{"compound": "wurtzite gallium mononitride", "space_group": "P6_3mc, #186", "system": "B_Ga–Mg_Ga center, charge 0, spin 1/2, about C1 symmetry, nucleus: N with 3 Ga at 1.93 to 1.94 Å, with the most spin", "method": "PBEsol on HSE06 geometries", "isotropic hyperfine parameter A_iso of ¹⁴N [MHz]": 19.5, "dipolar hyperfine coupling T of ¹⁴N (A∥ = A_iso + 2T) [MHz]": 28.1, "C_Q(¹⁴N) [MHz]": 2.78, "N↑ − N↓ in the atom's Voronoi cell [electrons]": 0.619}
{"compound": "wurtzite aluminium nitride", "system": "Ca_Al, charge +1, spin 1, about Cs symmetry, nucleus: N with 3 Al at 1.91 to 1.94 Å and 1 Ca at 2.23 Å, with the most spin, mean of 2 alike", "method": "r²SCAN on HSE06 geometries", "remark": "in a test radical the isotropic part was over 25% off the all-electron value", "isotropic hyperfine parameter A_iso of ¹⁴N [MHz]": 20.5, "dipolar hyperfine coupling T of ¹⁴N (A∥ = A_iso + 2T) [MHz]": 16.6}
{"compound": "zinc-blende boron nitride", "system": "C_N–Mg_B center, charge -1, spin 1/2, about C3v symmetry, nucleus: N with 3 B at 1.50 Å and 1 Mg at 1.83 Å, 3.04 Å from the atom with the most spin, mean of 3 alike", "method": "HSE06", "isotropic hyperfine parameter A_iso of ¹⁴N [MHz]": 2.10, "dipolar hyperfine coupling T of ¹⁴N (A∥ = A_iso + 2T) [MHz]": 0.92, "C_Q(¹⁴N) [MHz]": -3.39, "quadrupolar asymmetry parameter η_Q": 0.01, "N↑ − N↓ in the atom's Voronoi cell [electrons]": 0.012, "s-projected spin magnetization within the atom's PAW sphere [electrons]": 0.001}